Calculations on YGeTe₃ (R3̄, No. 148) with DFT-HSE06 yield a calculated direct gap E_g^dir of 1.63 eV.
With optB86b-vdW, we obtain for 2H-tantalum ditelluride a formation energy per atom of -0.32 eV per atom.